DFT results

With DFT (r2SCAN), we obtain for the B20 CoSi (210) surface (no spin) a surface energy of 2.2 J/m2.
With DFT (r2SCAN), we obtain for the Zn₂Cu₄Y (312) surface (I4/mmm) a surface energy of 1.5 J/m2.
Calculations on the Cs₂GeF₆ (111) surface (Fm-3m) with DFT (r2SCAN) yield a surface energy of 0.1 J/m2.
With DFT (r2SCAN), we obtain for the (001) surface of SrGd2O4 (Pnma) a surface energy of 0.9 J/m2.
Calculations on the (210) surface of InTe (Pm-3m) with r2SCAN+rVV10 (remark: perhaps lowered by a distortion) yield a surface energy of 0.1 J/m2.
Calculations on the ordered Hf₀.₅Zr₀.₅ (10-10) surface (P-6m2) with DFT (r2SCAN) yield a surface energy of 2.2 J/m2.
Calculations on the ZnAgZr (21-30) surface (P6₃/mmc) with DFT (r2SCAN) yield a surface energy of 1.7 J/m2.
With DFT (r2SCAN), we obtain for the Ca₉Ge₃O₂ (01-12) surface (P-3m1) a surface energy of 0.7 J/m2.
Calculations on the AlSiTe₃ (0001) surface (P-31m) with r2SCAN+rVV10 yield a surface energy of 0.1 J/m2.
Calculations on the GaY₅Te₄ (110) surface (I4/m) with r2SCAN+rVV10 yield a surface energy of 0.8 J/m2.
Calculations on the AgCaAs (20-21) surface (P-62m) with DFT (r2SCAN) yield a surface energy of 0.8 J/m2.
Calculations on the Zr₂P (21-30) surface (P-62m) with DFT (r2SCAN) yield a surface energy of 1.7 J/m2.
Calculations on the NiRe (001) surface (P4/mmm) with DFT (r2SCAN) yield a surface energy of 3.2 J/m2.
With DFT (r2SCAN), we obtain for the HfPbS₃ (001) surface (Pnma) a surface energy of 0.1 J/m2.
Calculations on the (001) surface of TiVCu (P4/nmm) with DFT (r2SCAN) yield a surface energy of 2.1 J/m2.
With DFT (r2SCAN), we obtain for the USc₂O₆ (211) surface (P4₂/mnm) a surface energy of 1.1 J/m2.